Calculated properties

We ran r²SCAN on Mg9Pd3Y [C2/m] and found that its real part of the dielectric function at 633 nm is -12 and its imaginary part of the dielectric function at 633 nm is 10.

When ordered Hf0.25Ti0.75N [Pm-3m] is calculated with r²SCAN, the real part of the dielectric function at 633 nm is -9.1 and the imaginary part of the dielectric function at 633 nm is 2.1.

We ran r²SCAN on Fe5GaZn2 [I4/mmm] and found that its real part of the dielectric function at 633 nm is -6.2 and its imaginary part of the dielectric function at 633 nm is 19.

When Sc2B3C [Pmm2] is calculated with r²SCAN, the real part of the dielectric function at 633 nm is 6.1 and the imaginary part of the dielectric function at 633 nm is 10.

We ran r²SCAN on Ir12Mg2P7 [P-6] and found that its real part of the dielectric function at 633 nm is 11 and its imaginary part of the dielectric function at 633 nm is 18.

We ran r²SCAN on NiPtZr [Cmcm] and found that its real part of the dielectric function at 633 nm is -2.0 and its imaginary part of the dielectric function at 633 nm is 28.

We ran r²SCAN on CHf4N2 [C2/m] and found that its real part of the dielectric function at 633 nm is 2.5 and its imaginary part of the dielectric function at 633 nm is 15.

When IrNiY2Zn [Imm2] is calculated with r²SCAN, the real part of the dielectric function at 633 nm is 1.5 and the imaginary part of the dielectric function at 633 nm is 16.

We ran r²SCAN on AuSc2Si2 [C2/m] and found that its real part of the dielectric function at 633 nm is 6.2 and its imaginary part of the dielectric function at 633 nm is 17.

When Co4HfTa [F-43m] is calculated with r²SCAN, the real part of the dielectric function at 633 nm is -1.1 and the imaginary part of the dielectric function at 633 nm is 32.

We ran r²SCAN on Al3PtTa2 [R-3m] and found that its real part of the dielectric function at 633 nm is 3.6 and its imaginary part of the dielectric function at 633 nm is 22.

When MgPdPt [Pnma] is calculated with r²SCAN, the real part of the dielectric function at 633 nm is -6.9 and the imaginary part of the dielectric function at 633 nm is 21.